{"compound": "Ge2Bi2STe4", "space_group": "R3m, no. 160", "system": "neutral bismuth on the germanium site (BiGe) (next to 3 S), 36-atom cell, μ_i = μ_i(pure element)", "method": "optB88-vdW", "remark": "doubtful: it includes the strain energy of another functional's geometry", "formation energy E_f [eV]": 0.2}
{"compound": "DyRh2Si2", "space_group": "I4/mmm, no. 139", "system": "substitutional zirconium impurity at the dysprosium site (ZrDy), sublattice concentration 1/5", "method": "DFT-PBEsol", "lattice parameter along the a axis [Å]": 3.995, "unit-cell parameter c [Å]": 9.889, "mean dopant–neighbour distance over the 16 closest atoms [Å]": 3.110, "relative change in volume per atom [%]": -1.429}
{"compound": "Nb5Si3", "space_group": "Fmmm, no. 69", "system": "substitutional titanium impurity at the niobium site (TiNb) (11-fold site), sublattice concentration 1/20", "method": "DFT-r2SCAN", "lattice parameter along the a axis [Å]": 9.309, "b-axis lattice constant [Å]": 9.302, "unit-cell parameter c [Å]": 11.88, "mean dopant–neighbour distance over the 11 closest atoms [Å]": 2.886, "relative change in volume per atom [%]": -0.197}
{"compound": "CoAg2Cu3(10-10)", "space_group": "P-3m1, no. 164", "system": "film thickness 9.2 Å", "method": "HSE12s", "remark": "doubtful: it includes the strain energy of another functional's geometry", "surface energy [J/m2]": 1.0}
{"compound": "marcasite-type NiSe2(001)", "space_group": "Pnnm, no. 58", "system": "film thickness 3.6 Å", "method": "DFT-HSE06", "remark": "doubtful", "theoretical direct gap E_g,dir [eV]": 1.566}
{"compound": "YSeF", "space_group": "P6_3/mmc, no. 194", "method": "DFT-r2SCAN", "lattice parameter along the a axis [Å]": 3.979, "unit-cell parameter c [Å]": 8.009}
{"compound": "KBS2", "space_group": "R-3c, no. 167", "method": "PBEsol+D3(BJ)", "remark": "doubtful: it includes the strain energy of another functional's geometry", "E_f [eV atom⁻¹]": -1.0}
{"compound": "Hf2TiPt9", "space_group": "P4/mmm, no. 123", "method": "DFT-HSE06", "density of states N(E) averaged over approximately E_F ± 0.4 eV [states/eV per atom]": 0.206}
{"compound": "Fe5Pt6Ni", "space_group": "Cmmm, no. 65", "system": "neutral vacant iron site (VFe) (site 2 of 3), 36-atom cell, μ_i = μ_i(pure element)", "method": "MACE-MPA-0 (machine-learned potential)", "formation energy E_f [eV]": 1.4}
{"compound": "TiRuFeGe(110)", "space_group": "F-43m, no. 216", "system": "film thickness 10.4 Å", "method": "PET-OMat-S (machine-learned potential)", "surface energy [J/m2]": 2.2}
{"compound": "HfZr2TiN4", "space_group": "P-6m2, no. 187", "method": "vdW-DF-cx", "density of states N(E) averaged over approximately E_F ± 0.4 eV [states/eV per atom]": 0.297}
{"compound": "D024 TiPd3", "space_group": "P6_3/mmc, no. 194", "system": "substitutional rhenium impurity at the titanium site (ReTi) (site 2 of 2), sublattice concentration 1/12", "method": "PET-OMat-S (machine-learned potential)", "substitutional energy [eV]": 3.8}